bare Mo(110) surface, reaction [C4H9S]* + MoOF4 → F* + [C4H9S]MoOF3* at a full inhibitor layer of butanethiol (bound by BuSH → C4H9S* + ½ H2; 5.9 per nm²), less one molecule per cell,, slab cell with a surface area of 1.54 nm²
functional: rev-vdW-DF2//r²SCAN+rVV10
remark: not checked against measurements; a structure isn't fully relaxed; from a constrained structure, not a true saddle; its electronic state is in doubt; the top may be a constrained point on the way into the layer
transition-state energy relative to the separated reactants: -1.10 eV